Computed values

| compound | space group | system | functional | remark | isotropic ⁷³Ge hyperfine coupling a [MHz] | axial ⁷³Ge hyperfine coupling b (A∥ = a + 2b) [MHz] |
|---|---|---|---|---|---|---|
| zinc-blende Si0.5Ge0.5 | F-43m, #216 | Cd atom occupying a Si lattice site (CdSi), an ordered alloy, charge -1, spin 1/2, about Cs symmetry, nucleus: Ge with 3 Si at 2.36 to 2.39 Å and 1 Cd at 2.52 Å, 4.14 Å from the atom with the most spin, mean of 2 alike | HSE | sensitive to the k-mesh; the isotropic part lacks core polarization | -4.25 | -2.11 |
| 2H-aluminium nitride | - | Mg–Ge defect pair (MgAl–GeAl), charge -1, spin 1/2, about C1 symmetry, nucleus: Ge with 4 N at 1.90 to 2.00 Å, part of the defect and with the most spin | r2SCAN on HSE06 geometries | this charge is never the stable one; the isotropic part lacks core polarization | -512 | -9.16 |